tetragonal YRhAu2(100) surface (I-4m2, tetragonal) (t_film = 8.3 Å) was studied in HSE06 hybrid DFT (remark: doubtful: the gap is so narrow that the bands may be crossed or inverted), where its theoretical electronic band gap equals 0.1 eV.
Within HSE06 hybrid DFT, orthorhombic SrPdNiGa5(010) surface (Imm2, orthorhombic) (t_film = 7.1 Å) is found to have a theoretical electronic band gap of 0.0 eV.
The (100) surface of BeZnS2 (Pmn21) (10.8 Å film) was studied in HSE12s, where its theoretical electronic band gap equals 4.2 eV.
Within HSE03, SrLa2Ag (P4mm) is found to have a theoretical electronic band gap of 0.0 eV.
Within r2SCAN meta-GGA, orthorhombic TaPt2(010) surface (Immm, orthorhombic) (t_film = 9.8 Å) is found to have a theoretical electronic band gap of 0.0 eV.
Within HSE12s, orthorhombic Sn2InSbSe5 (Cmc2_1, orthorhombic) is found to have a theoretical electronic band gap of 1.2 eV.
monoclinic Hf5TiRh8In2 (P2/m, monoclinic) was studied in r2SCAN meta-GGA, where its theoretical electronic band gap equals 0.0 eV.
Within GFN1-xTB (tight binding), Zr4SeS3 (I4mm) is found to have a theoretical electronic band gap of 0.0 eV.
Within WC, tetragonal Nb8Sn (I4/mmm, tetragonal) is found to have a theoretical electronic band gap of 0.0 eV.
monoclinic CsRbNa2Cd2O4 (C2, monoclinic) was studied in HSE06 hybrid DFT, where its theoretical electronic band gap equals 2.6 eV.
Within HSE06 hybrid DFT, monoclinic TiMo8(010) surface (C2/m, monoclinic) (t_film = 8.8 Å) is found to have a theoretical electronic band gap of 0.0 eV.
Within GGA-PBEsol, hexagonal SrPdP(11-20) surface (P-6m2, hexagonal) (t_film = 10.2 Å) is found to have a theoretical electronic band gap of 0.0 eV.